GGA-PBEsol run on Cs3AuO [P6_3/mmc, #194], S-for-O substitution, on 1 of 6 sublattice sites finished: calculated maximum gap around the Fermi energy = 1.546 eV, calculated E_gap (HOMO-LUMO) = 1.546 eV